PBEsol on r²SCAN geometries run on Ti2AlN (P6_3/mmc), molybdenum diffusing by the vacancy mechanism, substitutional on the Al site, paired with V_Al (remark: not checked against measurements; activation energies built on it missed their lab check) finished: migration energy in the (001) plane = 0.90 eV, E_saddle,max (solute hops) − E_min (solute–vacancy pair) = 0.90 eV
LAK ΔSCF on r²SCAN geometries run on amorphous oxide with a metal composition of In:Ga:Zn = 1:1:4, O atom (of a hydroxyl; neighbours Zn at 2.03 Å (which has 4 O), Zn at 2.05 Å (4 O), Zn at 2.10 Å (4 O); H at 1.003 Å; 1.0 Å from the defect) at interstitial H (charge -1; as a hydroxyl; nearest metals Zn at 2.5 Å, Zn at 2.5 Å, Zn at 2.5 Å, Zn at 2.6 Å and Zn at 3.1 Å) (remark: a learned potential made the glass; metals trap two of the electrons, and in HSE06 such forms are almost never as stable as charge +1; without the cell's charged background, about 0.2 eV higher per unit of positive charge) finished: oxygen 1s core-level binding energy minus its mean value in the film without defects = 1.55 eV
HSE06 on r²SCAN geometries run on amorphous gallium zinc oxide with an atomic Ga:Zn ratio of 5:1, O atom (bonded to 3 Ga at 1.91 to 1.95 Å), sample 1, generated by quenching, no defect introduced (remark: such values missed their lab check; a learned potential made the glass; the sign means little, as η is near 1) finished: ¹⁷O NMR quadrupolar coupling parameter C_Q = 3.76 MHz
binary-encounter-Bethe (BEB) theory on Hartree-Fock orbitals with an ωB97M-V threshold run on gaseous ZnCl2(NCMe), name: (acetonitrile)dichlorozinc (remark: not checked against measurements) finished: total electron-impact ionization cross section at the peak = 14.9 Å², position of the maximum in the electron ionisation cross-section = 76 eV
ωB97M-V//r²SCAN+rVV10 run on SeEt2 adsorbed on α-cristobalite SiO2(101) with 4.9 single silanols per nm², 0.61 intact molecules per nm² (remark: the same calculation in r2SCAN+rVV10 missed its lab check) finished: energy of adsorption, negative when adsorption is favorable = -0.70 eV
optB88-vdW//r²SCAN+rVV10 run on a-Ta2O5 (4.7 OH/nm²), reaction [C2H3O2]* + MoO2Cl2 → Cl* + [C2H3O2]MoO2Cl* at a full inhibitor layer of acetic acid (bound by AcOH + OH* → C2H3O2* + H2O; 3.9 per nm²), cell footprint 1.27 nm² (remark: not checked against measurements; a lower path may exist; one patch of a glass that a learned potential made; the reference layer relaxed to a lower form; the slab has a lower form; the top may be a constrained point on the way into the layer) finished: E_TS relative to the separated reactants = -0.58 eV
transition-state theory with Eckart tunneling on ωB97M-V//ωB97X-D3(BJ) run on the gas-phase insertion Pt(CH3)2(cod) + SiF2 → Pt(SiF2CH3)(CH3)(cod), cod: 1,5-cyclooctadiene (remark: this method missed its lab check on rates; overstated, as the saddle lies below the reactants; may be far slower at low pressure) finished: base-10 logarithm of the limiting high-pressure rate constant k_∞ in cm³ molecule⁻¹ s⁻¹ at 100 °C = -12.5, base-10 logarithm of the limiting high-pressure rate constant k_∞ in cm³ molecule⁻¹ s⁻¹ at 200 °C = -13.2, base-10 logarithm of the limiting high-pressure rate constant k_∞ in cm³ molecule⁻¹ s⁻¹ at 300 °C = -13.5, base-10 logarithm of the limiting high-pressure rate constant k_∞ in cm³ molecule⁻¹ s⁻¹ at 400 °C = -13.8
r²SCAN-D4//ωB97X-D3(BJ) run on the product complex of the gas-phase ligand exchange WOCl4 + AlH3 → WH(O)Cl3 + AlH2Cl, singlet (remark: not checked against measurements) finished: enthalpy relative to the separated reactants at 298 K = -164.1 kJ mol⁻¹
r²SCAN run on Al3Sc (Pm-3m), I trapped at a vacancy of Al, I next to 4 Sc and 8 Al, including the vacancy's formation, I taken from HI with release of H2, removed Al referred to the pure element (remark: not checked against measurements) finished: solution energy without ZPE correction = 3.17 eV, solution energy E_sol including zero-point energy = 3.18 eV
DD-RSH-CAM run on 2H-WS2, tungsten-site tantalum (remark: spin-orbit coupling matters here, and is left out; may be too deep; less sure for a partly filled d or f shell; this method missed its lab check) finished: (0/-) acceptor level above the valence band = 0.17 eV, (0/-) acceptor level below the conduction band = 1.45 eV
DD-PBE0 run on H_i in a-In-Ga-Zn-O (In:Ga:Zn = 3:2:1), simulation cell of 174 atoms, sample ID 1 (remark: a learned potential made the glass; the activation energy is too high, to judge by measurements) finished: activation energy for long-range migration out of the deepest trap site, charge +1 = 1.23 eV
optB88-vdW//rev-vdW-DF2 run on splitting of CH2C(CH)CH2* into CH2CCH2* + CH* on the mixed aluminum/rhodium-terminated RhAl(110) surface (remark: not checked against measurements) finished: ΔE_rxn (species adsorbed separately) = 0.34 eV